First-principles data

r2SCAN+rVV10 predicts that Fe6Ga2Al in C2/m has a theoretical band gap of 0.00 eV. HSE12 gives the (100) surface of LaPdAuSn2 in P4/nmm (4.6 Å film) (remark: doubtful: it includes the strain energy of another functional's geometry) a surface energy of 0.97 J/m². optB88-vdW predicts that the (001) surface of CaNi4Sn6 in I-42m (9.4 Å film) (remark: doubtful: it includes the strain energy of another functional's geometry) has a surface energy of 0.63 J/m². PBEsol predicts that Si4C3Sn in Cm has a volume of 13.7 Å³ per atom. HISS+SOC predicts that BaTiF6 in R-3m has a theoretical band gap of 7.83 eV. r²SCAN predicts that Te incorporated on the Sb sublattice in ordered ScAs0.5Sb0.5 in P6_3/mmc (1 in 8) has a lattice constant a of 3.999 Å, a lattice constant c of 13.29 Å, a mean distance from the doped site to its 6 nearest neighbours of 2.975 Å and a change in volume per atom of -0.089 %. PBEsol gives LaMoO4 in I4_1/amd a largest spin moment on one atom of 0.437 μB. r2SCAN+D3(BJ) gives Al incorporated on the Ga sublattice in ZrAuGaSn in Pmmm (1 in 8) a density of states within about 0.4 eV of the Fermi level of 0.393 states/eV per atom. PBEsol+DMFT gives a (100) slab of BaMnFeP2 (about 8 Å thick, with V for the outermost Mn) a largest lasting moment of a d shell in the paramagnet of 1.789 μB and a largest instantaneous moment of a d shell of 2.477 μB. MVS gives a neutral Pt vacancy in Ru2PtGa3 in P4/mmm (24-atom cell) a density of states within about 0.4 eV of the Fermi level of 0.469 states/eV per atom. r²SCAN gives Ta substituting for Mo in ZnMoO4 in P2/c (1 in 4) a net spin moment of the cell of 1 μB and a largest spin moment on one atom of 0.144 μB. rev-vdW-DF2 predicts that PdTeI2 in P21/m (remark: doubtful: this method may have relaxed the cell to another structure than the given one) has a volume of 30.7 Å³ per atom. r²SCAN predicts that Ga incorporated on the Cd sublattice (site 2 of 2) in Mg2CdZnS4 in P3m1 (1 in 6) has a lattice constant a of 3.988 Å, a lattice constant c of 26.14 Å, a mean distance from the doped site to its 4 nearest neighbours of 2.362 Å and a change in volume per atom of -0.120 %. PBEsol predicts that a neutral Te vacancy (3-fold site) in Zr4InTe8 in R-3m (26-atom cell, from the pure elements) has a formation energy of 2.83 eV. r²SCAN gives Zr incorporated on the Y sublattice in YCu3Al2 in Cmcm (1 in 4) a density of states within about 0.4 eV of the Fermi level of 0.411 states/eV per atom. r²SCAN gives N incorporated on the C sublattice (next to 6 Zr) in ordered Hf0.25Zr0.75C in R-3m (1 in 16) a density of states within about 0.4 eV of the Fermi level of 0.136 states/eV per atom. r²SCAN predicts that Ba2Ir2Al7In in P2/m has a volume of 22.3 Å³ per atom. PBEsol predicts that Se incorporated on the As sublattice in InGa4P3As2 in I-4m2 (1 in 6) has a substitution energy of 0.34 eV. PET-OMat-S (machine-learned potential) gives a neutral Fe-on-Pt antisite in Fe2CoPt in I-4m2 (36-atom cell, from the pure elements) a formation energy of 0.79 eV. LDA gives the (311) surface of NbRh3 in Pm-3m (3.5 Å film) (remark: doubtful: it includes the strain energy of another functional's geometry) a surface energy of 3.38 J/m². GAM gives the (100) surface of PdAg2F5 in C2/c (10.0 Å film) (remark: doubtful) a work function of 5.74 eV. HSE12 gives Ta2RuN3 in P-62m a density of states within about 0.2 eV of the Fermi level of 0.234 states/eV per atom. PBEsol predicts that the (110) surface of Ti4TaRu3Al2 in P4mm (8.5 Å film) has a work function of 4.46 eV. PET-MAD-S 1.6 (machine-learned potential) predicts that a neutral Ag vacancy (next to 8 Ag, 3 Mg and 1 Y) in MgYAg6 in C2/m (32-atom cell, from the pure elements) has a formation energy of 0.82 eV. PBEsol predicts that Pb incorporated on the Pt sublattice (site 1 of 2) in Ni3Ti-type TiPt3 (1 in 24) has a substitution energy of 2.81 eV. SevenNet-0 (machine-learned potential) predicts that In incorporated on the Sn sublattice in Ca2SnO4 in Imma (1 in 4) has a substitution energy of 1.59 eV. PBEsol gives the (010) surface of BaIn4Sb2 in C2/m (12.7 Å film) a surface energy of 0.45 J/m². HISS gives Zr2S3 in R-3 a density of states within about 0.2 eV of the Fermi level of 0.286 states/eV per atom. r²SCAN gives a sheet of VMn3Te8 in R-3m (1 layer) a work function of 4.95 eV. PET-OMat-S+D3(BJ) (machine-learned potential) gives the (11-20) surface of MgCd3ZnTe5 in R3m (4.5 Å film) a surface energy of 0.34 J/m². HSE06 gives the (110) surface of PdAg4Zn5 in P4/mmm (8.8 Å film) a density of states within about 0.2 eV of the Fermi level of 0.277 states/eV per atom. r²SCAN predicts that the (100) surface of Ti4MoC4 in I4/m (10.1 Å film) has a work function of 3.78 eV.